Relaxed structures from a DFT study of an Al vacancy near the interface of Si3N4 on the polar faces of Al0.25Ga0.75N

They can include metastable forms and reference structures, such as a clean host or a free molecule. Learned potentials proposed many of the starting structures, and made any amorphous part.

A periodic cell (Al19Ga55H21N146Si50, charge -1, net moment 2 μB), relaxed in HSE06:
291
Lattice="11.4786 0 0 -0.4415 11.4701 0 -0.3003 -0.2072 23.7841" pbc="T T T"
H 7.369 10.311 0.019
N 9.998 1.135 0.349
N 0.036 6.679 0.526
N 1.909 0.162 0.639
N 9.179 4.416 0.68
N 6.991 2.005 0.844
N 3.835 2.726 0.842
N 6.098 5.035 0.771
N 10.569 9.697 0.845
N 4.341 11.074 0.773
N 0.788 3.665 0.867
N 8.312 7.372 0.927
N 5.263 8.047 0.924
N 2.151 8.869 0.856
N 3.133 5.816 0.999
N 7.488 10.411 1.015
Ga 8.803 2.461 1.174
Ga 10.143 7.87 1.322
Al 9.272 11.026 1.286
Ga 6.571 0.28 1.398
Ga 3.404 0.917 1.429
Ga 5.686 3.204 1.402
Ga 2.545 4.101 1.444
Ga 10.963 4.87 1.393
Ga 7.849 5.564 1.441
Ga 1.793 7.029 1.359
Al 0.844 10.131 1.422
Al 4.788 6.279 1.462
Ga 7.003 8.638 1.543
Ga 3.918 9.334 1.492
N 8.815 2.522 3.243
N 9.242 10.95 3.232
N 10.966 4.869 3.327
N 10.112 7.859 3.296
N 0.876 10.09 3.327
N 6.547 0.208 3.366
N 3.512 0.963 3.377
N 5.67 3.334 3.371
N 2.604 4.074 3.416
N 7.839 5.552 3.373
N 4.852 6.344 3.389
N 1.739 7.121 3.377
N 3.912 9.329 3.426
N 6.965 8.621 3.458
N 0.421 1.746 3.598
Ga 10.071 1.24 3.933
Ga 7.019 2.023 3.897
Ga 9.215 4.286 3.944
Al 3.063 5.844 3.903
Ga 10.55 9.664 3.924
Ga 1.764 0.405 3.968
Ga 3.914 2.772 3.988
Ga 0.837 3.597 3.959
Al 6.104 5.064 3.978
Ga -0.028 6.625 3.992
Ga 8.344 7.346 3.973
Al 5.235 8.089 4.015
Al 2.156 8.853 3.991
Ga 7.471 10.442 3.958
Ga 4.375 11.149 4.023
N 3.014 5.854 5.848
N 1.722 0.454 5.928
N 10.106 1.232 5.905
N 7.001 1.964 5.893
N 3.907 2.754 5.936
N 0.791 3.563 5.935
N 9.262 4.306 5.907
N 6.12 5.05 5.868
N 8.347 7.367 5.917
N 5.206 8.139 5.899
N 2.176 8.859 5.899
N 10.55 9.659 5.884
N 7.439 10.46 5.921
N -0.022 6.57 5.95
N 4.384 11.137 5.983
Al 6.565 0.221 6.522
Ga 0.399 1.75 6.55
Ga 8.769 2.506 6.509
Ga 5.684 3.262 6.525
Ga 2.587 4.063 6.52
Al 10.99 4.812 6.524
Ga 7.887 5.563 6.496
Ga 4.786 6.328 6.511
Al 1.734 7.098 6.486
Ga 10.123 7.881 6.532
Ga 6.989 8.652 6.501
Al 3.907 9.372 6.519
Ga 9.223 10.921 6.544
Ga 3.481 0.972 6.577
Ga 0.842 10.139 6.561
N 6.547 0.219 8.433
N 10.999 4.796 8.423
N 7.836 5.558 8.436
N 1.736 7.1 8.382
N 3.931 9.334 8.413
N 3.437 1.004 8.536
N 0.427 1.704 8.527
N 8.766 2.505 8.456
N 5.642 3.287 8.49
N 2.623 4.013 8.486
N 4.836 6.319 8.476
N 10.113 7.916 8.478
N 6.954 8.631 8.45
N 0.854 10.191 8.53
N 9.221 10.917 8.499
Ga 9.206 4.313 9.027
Al 6.115 5.036 9.048
Ga -0.03 6.608 9.024
Ga 8.321 7.363 9.015
Al 5.231 8.093 9.027
Ga 10.097 1.239 9.105
Ga 6.989 2.002 9.089
Al 3.909 2.764 9.104
Ga 0.853 3.52 9.127
Ga 3.031 5.819 9.089
Ga 2.164 8.859 9.112
Ga 7.435 10.412 9.085
Ga 4.323 11.135 9.066
Al 1.726 0.457 9.166
Ga 10.566 9.696 9.196
N 6.133 5.001 10.944
N -0.014 6.643 10.949
N 8.347 7.382 10.924
N 5.214 8.086 10.916
N 3.909 2.768 11.004
N 9.2 4.314 10.952
N 2.968 5.844 11.038
N 4.271 11.047 11.006
N 1.692 0.452 11.088
N 10.073 1.296 11.051
N 7.042 1.981 11.062
N 0.825 3.498 11.126
N 2.182 8.808 11.079
N 7.434 10.412 11.05
N 10.561 9.756 11.215
Ga 10.973 4.866 11.525
Ga 6.47 0.17 11.597
Al 0.359 1.709 11.643
Al 8.791 2.579 11.575
Ga 5.674 3.23 11.632
Ga 7.866 5.62 11.58
Ga 4.787 6.271 11.558
Ga 10.101 7.9 11.605
Ga 6.986 8.595 11.564
Al 3.93 9.264 11.604
Ga 3.48 0.967 11.704
Al 1.671 7.073 11.678
Ga 2.608 4.059 11.783
Ga 9.134 11.029 11.758
Ga 0.947 10.119 11.871
H 0.242 1.504 13.22
H 3.701 1.118 13.285
N 6.095 0.028 13.428
N 8.943 2.943 13.38
N 6.972 8.269 13.448
N 10.796 5.197 13.451
N 8.076 5.764 13.493
N 5.007 6.099 13.455
N 1.384 7.158 13.547
N 9.984 7.808 13.494
N 4.052 8.686 13.553
N 5.569 3.138 13.735
N 2.945 4.279 13.659
N 9.018 0.003 13.809
N 1.568 9.833 13.816
H -0.021 4.531 13.878
Si 9.153 4.563 13.928
H 4.259 9.616 13.949
H 6.538 3.393 13.953
Si 8.389 7.406 14.008
Si 5.481 7.61 14.042
Si -0.222 6.837 14.117
Si 4.544 4.65 14.22
H 0.45 2.643 14.307
Si 2.375 8.347 14.317
H 9.316 10.984 14.365
Si 5.608 1.354 14.464
Si 6.953 11.196 14.493
Si 8.842 1.727 14.568
N 0.55 3.39 15.003
Si 2.169 3.906 15.126
Si 0.892 10.604 15.114
N 7.263 1.392 15.152
N 1.522 0.805 15.382
N 10.669 10.652 15.531
N 9.201 4.312 15.592
N 3.363 2.743 15.704
N 8.453 7.851 15.71
N 4.655 0.476 15.771
N 10.102 1.837 15.76
N 5.677 7.656 15.75
N 6.58 10.18 15.786
N 4.689 4.836 15.949
N -0.398 6.783 15.864
Si 10.615 3.457 16.025
N 2.798 8.047 16.003
Si -0.101 0.805 16.146
Si 3.017 1.184 16.149
H 9.036 5.097 16.206
N 1.934 5.256 16.248
Si 7.024 8.588 16.29
Si 9.795 7.578 16.75
Si 4.361 7.93 16.747
N 1.276 10.018 16.746
Si 4.518 3.346 16.849
Si 5.261 10.869 16.783
H 6.406 2.065 16.939
Si 0.479 5.748 17.01
Si 3.423 5.396 17.059
Si -0.375 10.198 17.154
N 4.23 9.577 17.372
N 11.061 4.212 17.464
Si 2.497 9.16 17.454
N 5.673 2.364 17.584
H 6.804 6.05 17.695
N 2.578 1.364 17.79
N 10.292 8.909 17.782
N -0.153 0.312 17.861
N 9.392 6.426 17.939
N 4.04 6.705 17.948
N 6.824 0.124 18.032
N 7.066 8.766 17.999
N 3.475 4.007 18.058
H 2.022 0.628 18.198
N 0.593 6.748 18.435
H 8.713 2.144 18.561
Si 7.921 5.991 18.653
Si 7.351 10.361 18.729
Si 2.659 2.734 18.81
Si 10.049 3.888 18.907
Si 5.879 1.283 19.02
N 9.643 2.209 18.959
N 8.342 4.427 19.197
Si 10.559 6.512 19.23
N 2.096 8.848 19.183
Si 10.354 0.687 19.293
N 8.965 10.667 19.327
Si 10.093 9.298 19.483
Si 6.482 8.119 19.564
Si 4.256 6.274 19.677
N 4.959 -0.066 19.808
N 1.292 3.028 19.837
Si 1.592 7.263 19.79
N 10.918 4.978 19.924
N 3.821 2.292 19.97
N 5.41 4.904 20.026
N 2.553 5.861 20.124
N 7.486 6.861 20.097
N 4.876 7.918 20.116
N 6.39 2.486 20.229
N 9.881 7.776 20.162
N 6.612 9.743 20.154
Si 7.097 4.056 20.303
N 2.124 0.327 20.367
N -0.043 9.894 20.428
Si 1.701 10.071 20.428
Si 1.1 4.646 20.491
Si 4.887 3.368 20.624
Si 3.757 0.734 20.662
Si 4.763 9.736 20.65
Si 1.104 1.601 20.938
H -0.402 10.711 20.942
N 10.97 0.932 20.995
Si 8.682 7.379 21.323
H 0.136 8.217 21.341
N 0.684 7.359 21.387
N 3.123 9.889 21.516
Si 7.238 10.104 21.744
N 8.318 0.289 21.858
N 7.343 4.327 22.036
H 7.502 0.853 22.108
N 0.748 4.815 22.183
N 9.535 6.037 22.211
N 8.181 8.754 22.161
N 5.51 10.138 22.242
N 4.074 0.948 22.332
N 4.501 3.643 22.276
Si 9.748 1.242 22.403
N 1.665 2.304 22.412
N 10.098 3.034 22.385
H 5.456 6.135 22.396
Si -0.174 6.232 22.499
Si 8.967 4.396 22.689
Si 5.761 4.747 22.8
Si 4.043 10.83 22.805
Si 3.401 2.411 22.905
Si 0.357 3.333 22.982
H 1.906 8.669 23.62
H 10.249 9.488 23.606
H 7.956 7.317 23.701
H 4.993 7.892 23.689

A periodic cell (Al19Ga55H21N146Si50, charge -1, net moment 2 μB), relaxed in HSE06:
291
Lattice="11.4786 0 0 -0.4415 11.4701 0 -0.3003 -0.2072 23.7841" pbc="T T T"
H 7.521 10.254 0.062
N 0.037 6.69 0.521
N 9.159 4.419 0.676
N 9.992 1.115 0.815
N 6.958 1.984 0.848
N 0.747 3.679 0.81
N 6.074 5.004 0.795
N 4.329 11.052 0.767
N 3.74 2.636 0.856
N 8.334 7.389 0.947
N 5.254 8.015 0.941
N 2.136 8.892 0.874
N 10.638 9.774 0.925
N 3.105 5.79 0.998
N 7.497 10.388 1.063
Ga 6.534 0.253 1.421
Ga 3.12 0.765 1.439
Ga 8.662 2.575 1.356
Ga 5.605 3.148 1.426
Ga 10.952 4.868 1.41
Ga 1.79 7.035 1.379
Ga 10.189 7.893 1.355
Ga 2.499 4.069 1.461
Ga 7.829 5.581 1.459
Al 4.756 6.249 1.488
Ga 3.919 9.323 1.505
Al 0.955 10.269 1.502
Ga 6.98 8.611 1.579
Al 9.235 10.871 1.567
N 8.77 2.515 3.324
N 10.949 4.843 3.333
N 10.111 7.845 3.32
N 6.525 0.185 3.387
N 3.471 0.939 3.4
N 5.639 3.307 3.382
N 2.564 4.051 3.422
N 7.82 5.542 3.384
N 4.824 6.318 3.404
N 1.728 7.11 3.389
N 3.901 9.31 3.436
N 0.874 10.092 3.383
N 9.208 10.893 3.404
N 0.39 1.703 3.497
N 6.942 8.596 3.486
Al 3.031 5.811 3.922
Ga 1.681 0.467 4.024
Ga 10.138 1.25 3.978
Ga 6.978 1.997 3.955
Ga 3.869 2.738 3.989
Ga 0.793 3.467 3.953
Ga 9.205 4.285 3.986
Al 6.081 5.04 3.99
Ga -0.032 6.588 4.009
Ga 8.337 7.334 3.996
Al 5.209 8.064 4.037
Al 2.145 8.846 4.018
Ga 10.573 9.631 4.003
Ga 7.423 10.414 4.039
Ga 4.329 11.144 4.036
N 6.974 1.945 5.931
N 3.887 2.738 5.948
N 9.247 4.295 5.936
N 6.106 5.032 5.878
N 2.999 5.834 5.863
N 8.337 7.352 5.936
N 5.191 8.117 5.918
N 2.168 8.838 5.923
N 10.547 9.636 5.944
N 1.714 0.431 5.994
N 10.072 1.217 5.962
N 0.775 3.554 5.96
N -0.033 6.552 5.966
N 7.409 10.437 5.979
N 4.369 11.119 6.002
Ga 0.381 1.736 6.547
Ga 8.751 2.489 6.535
Ga 5.655 3.248 6.541
Ga 2.56 4.041 6.528
Al 10.986 4.793 6.542
Ga 7.87 5.549 6.513
Ga 4.768 6.307 6.522
Al 1.723 7.08 6.501
Ga 6.972 8.626 6.529
Al 3.896 9.357 6.537
Al 6.538 0.203 6.558
Ga 3.463 0.956 6.597
Ga 10.115 7.858 6.559
Ga 0.844 10.127 6.597
Ga 9.208 10.909 6.57
N 10.989 4.786 8.444
N 1.728 7.084 8.395
N 3.925 9.321 8.431
N 6.534 0.207 8.463
N 0.418 1.693 8.549
N 8.75 2.498 8.483
N 5.629 3.278 8.506
N 2.615 3.999 8.501
N 7.824 5.548 8.45
N 4.826 6.306 8.488
N 10.105 7.898 8.501
N 6.946 8.613 8.473
N 9.211 10.901 8.526
N 3.433 0.995 8.562
N 0.851 10.173 8.566
Ga 9.197 4.305 9.036
Ga -0.036 6.593 9.037
Ga 8.314 7.349 9.03
Al 5.223 8.079 9.037
Ga 10.091 1.23 9.11
Ga 6.976 1.993 9.101
Al 3.898 2.753 9.117
Ga 0.844 3.505 9.131
Al 6.105 5.025 9.057
Ga 3.022 5.803 9.095
Ga 2.16 8.841 9.122
Ga 7.427 10.399 9.095
Ga 4.31 11.123 9.083
Al 1.719 0.45 9.177
Ga 10.559 9.682 9.207
N 8.346 7.374 10.938
N 5.215 8.078 10.925
N 3.905 2.761 11.019
N 9.196 4.312 10.961
N 6.131 4.994 10.952
N 2.968 5.836 11.045
N -0.013 6.636 10.962
N 4.266 11.036 11.024
N 1.692 0.449 11.11
N 10.069 1.29 11.059
N 7.036 1.973 11.073
N 0.823 3.493 11.139
N 2.186 8.792 11.087
N 7.432 10.404 11.059
N 10.561 9.748 11.226
Ga 10.971 4.858 11.525
Ga 6.468 0.16 11.596
Al 0.353 1.706 11.648
Al 8.786 2.575 11.569
Ga 5.672 3.225 11.632
Ga 7.862 5.613 11.585
Ga 4.785 6.266 11.556
Ga 10.102 7.893 11.607
Ga 6.986 8.59 11.567
Al 3.93 9.255 11.609
Ga 3.482 0.962 11.714
Al 1.674 7.062 11.68
Ga 2.606 4.054 11.783
Ga 9.134 11.022 11.752
Ga 0.951 10.108 11.856
H 0.222 1.523 13.229
H 3.746 1.132 13.299
N 6.101 0.02 13.429
N 8.935 2.948 13.372
N 10.798 5.192 13.456
N 8.079 5.765 13.502
N 5.022 6.1 13.451
N 9.994 7.804 13.499
N 6.985 8.274 13.455
N 1.395 7.144 13.554
N 4.07 8.674 13.556
N 5.581 3.141 13.735
N 2.957 4.287 13.659
N 9.021 0.004 13.799
N 1.616 9.82 13.789
H 6.552 3.396 13.944
H -0.013 4.531 13.874
Si 9.153 4.56 13.925
H 4.27 9.608 13.946
Si 8.398 7.405 14.005
Si 5.497 7.608 14.039
Si -0.214 6.832 14.113
Si 4.559 4.654 14.21
H 0.469 2.669 14.287
Si 2.397 8.331 14.308
H 9.328 10.984 14.341
Si 5.616 1.356 14.446
Si 8.845 1.725 14.546
Si 6.962 11.197 14.487
N 0.575 3.39 15.011
N 7.272 1.393 15.144
Si 2.19 3.917 15.127
Si 0.946 10.605 15.07
N 1.573 0.809 15.326
N 10.715 10.652 15.45
N 9.204 4.305 15.593
N 10.123 1.839 15.718
N 3.392 2.762 15.703
N 5.693 7.659 15.749
N 8.464 7.855 15.709
N 4.674 0.488 15.766
N 6.596 10.187 15.787
N 4.715 4.858 15.938
N -0.387 6.784 15.862
Si -0.06 0.814 16.041
Si 10.627 3.458 16.012
N 2.817 8.042 16.003
Si 3.047 1.198 16.125
H 9.048 5.1 16.196
N 1.954 5.26 16.259
Si 7.037 8.594 16.282
Si 9.808 7.582 16.738
Si 4.382 7.941 16.745
N 1.301 10.03 16.713
Si 4.558 3.369 16.831
Si 5.275 10.882 16.773
H 6.429 2.065 16.921
Si 0.494 5.756 17.003
Si 3.454 5.415 17.05
Si -0.356 10.205 17.078
N 11.065 4.229 17.449
Si 2.513 9.168 17.431
N 4.243 9.59 17.362
N 5.713 2.389 17.574
H 6.799 6.087 17.72
N 10.315 8.93 17.745
N -0.12 0.333 17.75
N 2.599 1.383 17.763
N 9.395 6.446 17.943
N 6.833 0.144 18.02
N 4.067 6.719 17.95
N 7.076 8.78 17.993
N 3.529 4.03 18.051
H 2.066 0.639 18.184
H 8.716 2.19 18.349
N 0.598 6.759 18.432
Si 7.925 6.028 18.666
Si 7.365 10.381 18.701
N 9.602 2.234 18.842
Si 2.713 2.754 18.776
Si 10.031 3.923 18.868
Si 5.891 1.31 19.011
Si 10.361 0.723 19.098
N 8.334 4.46 19.207
Si 10.565 6.53 19.229
N 2.108 8.859 19.164
N 8.989 10.705 19.253
Si 10.114 9.328 19.442
Si 6.501 8.15 19.562
Si 4.269 6.298 19.676
N 4.989 -0.055 19.8
N 1.355 3.079 19.796
Si 1.598 7.283 19.779
N 3.86 2.285 19.944
N 10.918 4.984 19.905
N 5.404 4.917 20.049
N 2.563 5.888 20.115
N 7.499 6.898 20.115
N 9.891 7.814 20.146
N 4.896 7.948 20.113
N 6.652 9.777 20.146
N 6.406 2.502 20.243
N 2.152 0.338 20.323
Si 7.082 4.091 20.306
N -0.025 9.925 20.397
Si 1.724 10.082 20.399
Si 1.118 4.68 20.459
Si 4.889 3.37 20.645
Si 4.787 9.761 20.642
Si 3.781 0.73 20.652
N 11.011 1.02 20.741
Si 1.155 1.646 20.832
H -0.379 10.76 20.868
Si 8.702 7.427 21.326
H 0.132 8.226 21.334
N 0.683 7.371 21.377
N 3.142 9.905 21.5
Si 7.258 10.151 21.739
N 8.359 0.369 21.838
H 7.54 0.975 21.927
Si 9.823 1.345 21.975
N 7.309 4.359 22.044
N 0.748 4.819 22.148
N 9.531 6.06 22.207
N 8.225 8.822 22.164
N 5.54 10.182 22.228
N 4.054 0.936 22.328
N 10.04 3.068 22.296
N 4.474 3.624 22.294
N 1.629 2.263 22.375
H 5.396 6.125 22.43
Si -0.168 6.24 22.5
Si 8.925 4.427 22.683
Si 5.723 4.741 22.83
Si 4.063 10.832 22.816
Si 3.372 2.38 22.924
Si 0.353 3.341 22.942
N 10.45 0.882 23.589
H 1.891 8.686 23.638
H 7.975 7.322 23.721
H 4.986 7.851 23.706
H 10.247 9.602 23.691

A periodic cell (Al19Ga55H21N146Si50, charge -2, net moment 1 μB), relaxed in HSE06:
291
Lattice="11.4786 0 0 -0.4415 11.4701 0 -0.3003 -0.2072 23.7841" pbc="T T T"
N 10.476 1.253 0.193
Si 0.803 1.832 0.353
N 0.052 6.619 0.535
N 9.228 4.424 0.619
N 7.068 2.009 0.807
N 6.082 5.062 0.752
N 2.165 8.937 0.848
N 10.645 9.692 0.808
N 4.338 11.095 0.786
N 3.888 2.7 0.868
N 8.354 7.398 0.905
N 5.306 8.081 0.921
N 3.136 5.818 1.044
N 7.61 10.511 0.994
N 1.633 0.504 1.072
Ga 8.85 2.558 1.091
N 0.827 3.316 1.221
Ga 11.076 4.761 1.246
Ga 1.795 7.055 1.334
Ga 10.198 7.843 1.311
Al 9.426 11.069 1.253
Ga 6.613 0.303 1.39
Ga 5.745 3.219 1.367
Ga 7.882 5.586 1.379
Al 0.882 10.223 1.438
Ga 3.433 0.918 1.494
Ga 2.581 4.082 1.454
Al 4.805 6.303 1.468
Ga 7.074 8.7 1.483
Ga 3.95 9.342 1.501
N 8.877 2.535 3.188
N 9.329 10.984 3.194
N 6.601 0.223 3.35
N 5.732 3.341 3.344
N 11.019 4.889 3.254
N 7.881 5.568 3.327
N 10.156 7.883 3.284
N 0.94 10.097 3.334
N 3.575 0.962 3.415
N 2.684 4.092 3.438
N 4.902 6.369 3.385
N 1.782 7.142 3.365
N 7.019 8.659 3.412
N 3.959 9.342 3.428
N 0.47 1.764 3.616
Ga 10.133 1.272 3.923
Ga 7.082 2.042 3.871
Ga 0.882 3.608 3.884
Ga 9.283 4.314 3.885
Al 3.108 5.865 3.886
Ga 8.385 7.364 3.933
Ga 10.611 9.675 3.913
Ga 7.542 10.466 3.926
Ga 1.797 0.429 3.956
Ga 3.976 2.786 3.989
Al 6.155 5.078 3.95
Ga 0.012 6.624 3.953
Al 5.294 8.111 3.997
Al 2.202 8.86 3.993
Ga 4.434 11.154 4.033
N 6.162 5.06 5.845
N 3.057 5.874 5.84
N 1.766 0.463 5.929
N 10.143 1.246 5.894
N 7.048 1.976 5.871
N 3.956 2.763 5.936
N 0.834 3.584 5.91
N 9.303 4.319 5.867
N 0.016 6.582 5.926
N 8.384 7.379 5.886
N 5.255 8.153 5.883
N 2.219 8.869 5.899
N 10.591 9.673 5.872
N 7.488 10.475 5.895
N 4.435 11.143 5.986
Al 6.614 0.233 6.51
Ga 0.444 1.773 6.521
Ga 8.812 2.525 6.489
Ga 5.73 3.274 6.512
Ga 2.621 4.077 6.493
Al 11.033 4.822 6.494
Ga 7.929 5.574 6.468
Ga 4.828 6.339 6.493
Al 1.769 7.107 6.473
Ga 10.161 7.889 6.508
Ga 7.035 8.666 6.484
Al 3.951 9.379 6.513
Ga 9.267 10.936 6.532
Ga 3.522 0.981 6.567
Ga 0.883 10.153 6.552
N 6.582 0.228 8.421
N 8.794 2.515 8.44
N 11.025 4.805 8.402
N 7.866 5.566 8.414
N 1.762 7.105 8.372
N 6.985 8.64 8.436
N 3.962 9.338 8.406
N 3.469 1.011 8.529
N 0.456 1.714 8.51
N 5.675 3.295 8.479
N 2.654 4.021 8.47
N 4.867 6.327 8.463
N 10.14 7.923 8.459
N 0.882 10.195 8.523
N 9.25 10.924 8.489
Ga 9.236 4.323 9.011
Al 6.145 5.044 9.037
Ga -0.006 6.613 9.011
Ga 8.35 7.37 9.002
Al 5.261 8.098 9.018
Ga 10.127 1.249 9.089
Ga 7.018 2.01 9.081
Al 3.937 2.773 9.092
Ga 0.881 3.53 9.107
Ga 3.059 5.825 9.077
Ga 2.192 8.863 9.103
Ga 7.464 10.42 9.079
Ga 4.355 11.142 9.056
Al 1.753 0.464 9.15
Ga 10.593 9.7 9.188
N 9.218 4.317 10.936
N 6.152 5.005 10.934
N -0.001 6.645 10.938
N 8.364 7.386 10.913
N 5.232 8.087 10.908
N 10.088 1.299 11.037
N 3.928 2.774 10.995
N 2.985 5.847 11.029
N 7.447 10.415 11.045
N 4.289 11.048 10.995
N 1.707 0.454 11.071
N 7.057 1.984 11.054
N 0.842 3.502 11.109
N 2.199 8.808 11.071
N 10.576 9.757 11.209
Ga 10.989 4.867 11.52
Ga 6.482 0.174 11.6
Al 0.376 1.712 11.626
Al 8.806 2.583 11.562
Ga 5.69 3.235 11.634
Ga 7.885 5.623 11.573
Ga 4.804 6.27 11.555
Ga 10.116 7.901 11.607
Ga 7.002 8.596 11.562
Al 3.946 9.265 11.599
Ga 3.493 0.971 11.691
Al 1.683 7.074 11.672
Ga 2.62 4.062 11.779
Ga 9.146 11.034 11.754
Ga 0.964 10.121 11.864
H 0.259 1.506 13.201
H 3.684 1.116 13.271
N 6.084 0.03 13.428
N 8.941 2.942 13.365
N 10.8 5.188 13.444
N 6.975 8.261 13.443
N 8.082 5.76 13.486
N 5.01 6.092 13.454
N 1.381 7.151 13.539
N 9.986 7.801 13.496
N 4.054 8.68 13.543
N 5.562 3.141 13.738
N 2.935 4.281 13.659
N 9.008 -0.001 13.796
N 1.574 9.825 13.803
H -0.022 4.521 13.88
Si 9.157 4.556 13.924
H 4.258 9.608 13.946
H 6.528 3.397 13.966
Si 8.389 7.4 14.014
Si 5.481 7.606 14.042
Si -0.221 6.825 14.124
Si 4.53 4.651 14.229
H 0.443 2.639 14.306
Si 2.376 8.336 14.313
H 9.307 10.982 14.354
Si 5.601 1.355 14.477
Si 6.943 11.197 14.497
Si 8.834 1.726 14.555
N 0.54 3.384 15.002
N 7.26 1.395 15.144
Si 2.156 3.905 15.131
Si 0.89 10.585 15.105
N 1.516 0.786 15.366
N 10.662 10.632 15.503
N 9.197 4.297 15.586
N 10.104 1.821 15.725
N 3.346 2.737 15.701
N 5.667 7.658 15.745
N 8.441 7.838 15.716
N 4.639 0.478 15.776
N 6.57 10.186 15.791
N -0.413 6.757 15.866
Si 10.604 3.436 16.033
N 4.658 4.834 15.958
N 2.786 8.031 15.992
Si -0.11 0.787 16.113
Si 2.994 1.182 16.155
H 9.019 5.072 16.209
N 1.912 5.248 16.253
Si 7.013 8.591 16.293
Si 4.345 7.919 16.744
N 1.256 9.992 16.735
Si 9.783 7.548 16.761
Si 5.241 10.869 16.801
Si 4.491 3.344 16.856
H 6.425 2.108 16.998
Si 0.458 5.721 17.033
Si 3.392 5.389 17.082
Si -0.397 10.179 17.134
N 4.204 9.567 17.36
N 11.049 4.172 17.48
Si 2.476 9.142 17.464
N 5.65 2.384 17.599
H 6.81 6.024 17.656
N -0.163 0.304 17.823
N 2.511 1.366 17.787
N 10.26 8.901 17.768
N 9.391 6.388 17.947
N 4.027 6.7 17.948
N 7.034 8.779 17.995
N 6.744 0.13 18.062
N 3.43 3.986 18.066
H 1.952 0.627 18.185
N 0.574 6.73 18.442
Si 7.905 5.966 18.642
Si 7.302 10.378 18.741
N 9.599 2.188 18.877
Si 2.66 2.7 18.853
Si 10.004 3.865 18.921
Si 5.752 1.314 19.063
H 8.621 2.168 19.148
Si 10.341 0.684 19.231
N 8.306 4.421 19.234
N 2.066 8.837 19.187
Si 10.559 6.469 19.264
N 8.932 10.677 19.302
Si 6.46 8.112 19.549
Si 10.046 9.281 19.469
Si 4.213 6.267 19.696
N 4.92 -0.157 19.839
N 3.961 2.165 19.846
Si 1.569 7.233 19.818
N 10.917 4.919 19.934
N 1.427 2.988 20.04
N 5.342 4.886 20.035
N 7.45 6.846 20.062
N 9.835 7.759 20.147
N 4.856 7.913 20.11
N 2.562 5.881 20.155
N 6.6 9.722 20.169
N 6.391 2.488 20.284
N 2.082 0.316 20.404
Si 7.05 4.087 20.354
N -0.093 9.9 20.401
Si 1.654 10.051 20.43
Si 4.862 3.338 20.639
Si 3.728 0.662 20.674
Si 1.048 4.577 20.683
Si 4.719 9.677 20.663
N 10.921 0.942 20.946
H -0.456 10.727 20.894
Si 1.058 1.579 21.071
Si 8.652 7.311 21.313
H 0.051 8.184 21.32
N 0.624 7.35 21.371
N 3.069 9.854 21.55
Si 7.189 9.991 21.779
N 8.288 0.143 22.011
H 7.472 0.759 22.045
N 9.263 2.901 22.019
N 7.123 4.563 22.049
Si 9.627 1.311 22.185
N 9.489 5.992 22.186
N 8.124 8.653 22.19
N 4.089 0.921 22.332
N 4.355 3.61 22.259
N 0.756 4.766 22.293
N 5.467 10.044 22.272
Si -0.176 6.115 22.476
H 5.025 6.17 22.463
Si 8.788 4.371 22.596
N 1.564 1.965 22.678
Si 5.561 4.829 22.775
Si 4.028 10.795 22.807
Si 3.342 2.337 22.949
H 1.934 8.725 23.611
H 10.336 9.458 23.57
H 8.02 7.364 23.675
H 5.013 7.926 23.685
H 7.239 10.325 23.773
